With CCSD(T)//ωB97X-D3(BJ), we obtain for the gas-phase ligand exchange AlH(CH3)2 + SiH2I2 → AlH(CH3)I + SiH2ICH3 (remark: not checked against measurements) a ΔrH(298 K) of -87.0 kJ mol⁻¹.

With r²SCAN, we obtain for Gd-substituted GaN in the layered hexagonal phase, kept flat, with Gd at 33.3% cation-site occupancy (zero external stress, random alloy modelled by one Ga32Gd16N48 SQS) (remark: the same calculation in HSE06 missed its lab check; 4f levels left out) a theoretical E_gap (counting any defect levels) of 1.52 eV.

With HSE06-D3(BJ)//r2SCAN+rVV10, we obtain for the reaction OH* + BuSH → SBu* + H2O (BuSH = butanethiol) on Cu native-oxide surrogate, Cu2O(100) with 5.6 bridging OH per square nanometer (1.43 nm² supercell) (remark: not checked against measurements) a reaction energy from the separated reactants to the separated products of -1.45 eV.

With PBEsol (partly with r2SCAN force constants) + T-matrix and Boltzmann transport, we obtain for erbium substituting for carbon in 3C-SiC (F$\bar{4}$3m, no. 216) (charge state +3, off-site Er (interstitial–vacancy-like), free-carrier scattering neglected, defect concentration 1×10²⁰ cm⁻³) (remark: the same calculation in r2SCAN missed its lab check on dopants that give free carriers; the defect's scattering is probably a little low; may not be converged in the phonon mesh; from a small supercell, whose images affect the defect strongly) a lattice thermal conductivity at 300 K with defect scattering from force-constant changes only of 174 W m⁻¹ K⁻¹.

Calculations on polar orthorhombic (Pca21) HfO2 with La on 3.12% of the cation sites, Al on 3.12% of the cation sites and compensating vacancies on 1.56% of the O sites (stress-free, one quasi-random Hf30LaAlO63 cell, lowest unconstrained path found for polarization reversal in 32 formula units) with r²SCAN (remark: not checked against measurements) yield a ΔEsw (switching barrier) of 33.7 meV per formula unit.

Calculations on the gas-phase oxygen transfer Ir(acac)(CO) + N2O → IrO(acac)(CO) + N2 (acac: acetylacetonate) with PW6B95-D3(BJ)//ωB97X-D3(BJ) (remark: the same calculation in ωB97M-V missed its lab check on activation energies; strong spin-orbit coupling is left out) yield a Δ‡H at 298 K (triplet PES, referenced to separated reactants) of 77.5 kJ mol⁻¹.

With PBEsol, we obtain for polar o-ZrO2 co-doped on the cation sublattice with Lu (6.25%) and Nb (6.25%) (zero external stress, random alloy modelled by one Zr28Lu2Nb2O64 SQS) (remark: not checked against measurements) a mean high-frequency relative permittivity of 5.57.

Calculations on Sb at the Σ5 (310)[001] symmetric tilt grain boundary in fcc Cu (substituting for Cu 1.6 Å from the boundary plane, one solute atom per 0.81 nm²) with r²SCAN (remark: this method missed its lab check) yield an impurity segregation energy with respect to the substitutional position in bulk Cu (negative = attractive) of -0.41 eV.

Calculations on a surface Si atom (bonded to 3 Si, and to Cl of the adsorbate; 0.4 Å below the adsorbate-free surface's top heavy atom) beside reacted SiCl2 (split into ClSi (on Si) and Cl (on Si)) on unpassivated silicon (100) in the p(2×2) tilted-dimer structure (at a coverage of 0.85/nm²) with r2SCAN+rVV10 (remark: other products may be lower) yield a shortest Si–Si bond of 2.35 Å, a longest Si–Si bond of 2.40 Å and an interatomic distance of the Si-Cl bond (substrate to adsorbate) of 2.08 Å.

With RPBE//rev-vdW-DF2, we obtain for the reaction dmbd* → CH3C(CH)C(CH2)CH3* + H* on Ru(10-15) (dmbd: 2,3-dimethylbutadiene) (remark: not checked against measurements) a surface reaction energy ΔE, each adsorbate in its own cell of 0.52 eV.

With r2SCAN on rescaled RPBE geometries, we obtain for N at a vacancy trap site in cubic cobalt (Fm-3m) (ferromagnetic phase) (remark: not checked against measurements; this functional tends to overestimate metals' moments) a log₁₀(N_vac/N_host) for a trapped N fraction of 0.5 at T = 100 °C of -9.1, a log₁₀(N_vac/N_host) for a trapped N fraction of 0.5 at T = 400 °C of -5.4 and a log₁₀(N_vac/N_host) for a trapped N fraction of 0.5 at T = 800 °C of -3.7.

With r2SCAN+rVV10, we obtain for the etch step *WO + *O → WO2(g) (the W is an adatom, and takes O from the terrace) on W(110) at a terrace loading of 3.5 O/nm² (1.13 nm² surface cell) (remark: not checked against measurements) an activation energy of 0.52 eV, an Ea,rev (from an intermediate) of 0.45 eV and an overall barrier including desorption (largest rise from any state to a later one) of 6.39 eV.

With LAK on r2SCAN geometries, we obtain for a Zn atom (bonded to 3 O; to 4 O without the defect; 2.65 Å from the defect) at an O vacancy (charge +2; the missing O was bonded to 1 Ga and 3 Zn; nearest metals Ga at 2.5 Å, Zn at 2.6 Å, Zn at 2.7 Å, Zn at 2.8 Å and Ga at 3.6 Å) in amorphous GaZnO_x (Ga/Zn = 1/1) (remark: such values missed their lab check; a learned potential made the glass; includes a lasting rearrangement of the glass) a zinc-67 quadrupolar coupling C_Q of 52.7 MHz.

Calculations on the elementary step cyclo[CH(SiI)CHCHCHCH]* → cyclo[CH(Si)CHCHCHCH]* + I* over Si-terminated RhSi(011) (MnP structure, lattice parameters b < a < c) with rev-vdW-DF2 (remark: the saddle has no imaginary mode on a rigid slab) yield an iodine-silicon distance in the activated complex (bond being broken) of 4.01 Å, a Q_ads^TS (Bader, net) of -0.76 e and a ZPE difference between transition state and initial state of -0.02 eV.

Calculations on the first transition state in the aqueous cleavage of the Si-O bond of Si(OH)2-O in the ring Si(OH)2O(SiH2O)3 (a cluster model of SiO2) by water (helped by H3PO4) (3 further explicit waters, etchant at 1 mol/L, associative path; at this point: Si-O forms and H transfer) with B3LYP-D4/C-PCM yield a Si–O_LG distance (LG: leaving group) of 1.779 Å, an imaginary frequency (absolute value) of 463 1/cm, a forming Si–O bond distance of 1.839 Å and an angle between the forming bond and the leaving-group bond of 178 deg.

Calculations on the gas-phase dissociative electron attachment e⁻ + SiHMeCl → SiHMe + Cl⁻ with r2SCAN-D4//ωB97X-D3(BJ) (remark: not checked against measurements) yield a 0 K thermochemical threshold energy of 0.52 eV.

With ωB97M-V//ωB97X-D3(BJ), we obtain for the gas-phase dissociative ionization e⁻ + Hguan → (CH3)2CHNHC(N(CH3)2)NC(CH3)2 + H⁺ + 2 e⁻ (parent molecule: N,N'-diisopropyl-N'',N''-dimethylguanidine) a 0 K thermochemical threshold energy of 17.21 eV.

Calculations on Au6 cluster on Mo(110) (not reacted with the substrate) with r2SCAN+rVV10 (remark: this method missed its lab check) yield an energy of the heaped or upright form less the flat-lying form of 0.94 eV.

With r2SCAN+rVV10, we obtain for the etch step (*N)3Si(NH2) + H2O(g) → (*N)3Si(OH) + NH3(g) (H2O replacing NH2) on a-Si3N4 surface at coverages of 4.3 nm⁻² for NH2 and 4.3 nm⁻² for NH (initial d(Si-N) = 1.72, 1.75, 1.77, 1.77 Å at the reacting Si, 1.72 Å bond broken, cell area 1.16 nm²) (remark: its edge-sharing tetrahedra may be unusually reactive; one patch of a glass that a learned potential made; one site of one small amorphous model; the surface is metastable, as it has a lower form) a length of the newly formed Si–O bond in the product of 1.65 Å.

Calculations on the gas-phase dissociative electron attachment e⁻ + BH3(SMe2) → BH2(SMe2)⁻ (as loosely held pieces) + H with r2SCAN-D4//ωB97X-D3(BJ) (remark: not checked against measurements) yield a 0 K thermochemical threshold energy of 2.39 eV.

Calculations on the aqueous conversion of [Cu(H3SiO4)(H2O)] (linear, singlet, ligand bound by 1 O, protonated at O ×3) to [Cu(H3SiO4)(H2O)2] (T-shaped, singlet, ligand bound by 1 OH, protonated at O ×2 and coordinated O) (balanced by liquid water; ligand, in any protonation state: silicate) with PBE0-D3(BJ)/SMD//B3LYP-D4 with no outer waters (remark: not checked against measurements) yield a standard free energy change ΔG° at 25 °C of 33.1 kJ mol⁻¹.

With rev-vdW-DF2, we obtain for F on Te's site in free-standing monolayer 2H-MoTe2 (remark: a lower bound, as the guest's own compounds aren't counted; not checked against measurements) an E_form of the neutral defect, Mo-rich, F reference: F2 gas of -1.34 eV and an E_form of the neutral defect, Te-rich, F reference: F2 gas of -1.07 eV.

With LAK on r2SCAN geometries, we obtain for an In atom (neighbours O at 2.10, 2.12 and 2.17 Å; nearest metal Zn at 2.98 Å; 1.53 Å from the defect) with the most spin in its sphere at an O vacancy (charge +1; the missing O was bonded to 2 In and 1 Ga; nearest metals In at 1.5 Å, Ga at 2.6 Å, In at 2.7 Å, Zn at 3.2 Å and In at 4.7 Å) in In-Ga-Zn oxide (amorphous, 4:1:1 metal atomic ratio) (remark: not checked against measurements; a learned potential made the glass; the isotropic part lacks core polarization; this form is never the stable one in HSE06) an isotropic part of the ¹¹⁵In hyperfine tensor of 6452 MHz, a principal ¹¹⁵In hyperfine coupling constant of least magnitude of 6341 MHz, a middle eigenvalue of the In-115 hyperfine matrix (ordered by magnitude) of 6343 MHz and a strongest principal hyperfine coupling to the indium-115 nucleus of 6672 MHz.

Calculations on the model's 35 Si atoms bonded to four O in the amorphous SiO2 in a stack of amorphous SiO2 on amorphous InGaZnO4 with PBEsol on HSE06 geometries (remark: atoms' shifts narrowly missed their lab check; one small model of the interface; the frozen core made Si's shifts 12% too large in test molecules) yield a ⟨ΔEB⟩ of Si 2p (initial state, zero at the mean line inside the amorphous SiO2) of -0.03 eV, a lower end of the range of initial-state Si 2p binding energy shifts from the average line inside the amorphous SiO2 of -1.06 eV and a maximum initial-state Si 2p binding energy minus the corresponding average inside the amorphous SiO2 of 0.58 eV.